Calculated properties

| Formula | Space group | Theory | Result |
|---|---|---|---|
| HoH2Br | R-3m | r2SCAN+rVV10 | hole effective mass m<sub>h</sub>* in the (001) plane 0.18 m_0; m<sub>h</sub>* (∥ c) 40 m_0 |
| Cs<sub>2</sub>PS<sub>5</sub> | P-1, No. 2 | r2SCAN+rVV10 | effective mass of holes at 13° to the ac-plane normal 1.9 m_0; effective mass of holes at 14° to the c-axis 4.0 m_0; m<sub>h</sub> at 5° to [100] 33 m_0 |
| Rb3Y3TiSe8 | R-3m | r2SCAN+rVV10 | hole effective mass m<sub>h</sub>* in the (001) plane 0.47 m_0; m<sub>h</sub>* (∥ c) 8.6 m_0 |
| PbCs<sub>2</sub>O<sub>3</sub> | Cmcm, No. 63 | r2SCAN | m<sub>h</sub>* (∥ c) 2.8 m_0; m<sub>h</sub>* (∥ b) 23 m_0; hole eff. mass (a direction) 23 m_0 |
| Cs2Ac2NpS6 | C2/m | r2SCAN+rVV10 | m<sub>h</sub>* (∥ b) 3.4 m_0; m<sub>h</sub> at 3° to [100] 5.2 m_0; hole effective mass at 3° from the normal to the ab plane 37 m_0 |
| hydrogen bromide phase III | - | r2SCAN+rVV10 | hole eff. mass (a direction) 0.65 m_0; m<sub>h</sub>* (∥ b) 3.3 m_0; m<sub>h</sub>* (∥ c) 4.0 m_0 |
| ScCdAgCl6 | P-31c | r2SCAN+rVV10 | hole effective mass m<sub>h</sub>* in the (001) plane 2.7 m_0; m<sub>h</sub>* (∥ c) 2.2 m_0 |
| Ga<sub>2</sub>InTlF<sub>8</sub> | P-3m1, No. 164 | r2SCAN | hole effective mass m<sub>h</sub>* in the (001) plane 6.6 m_0; m<sub>h</sub>* (∥ c) 3.5 m_0 |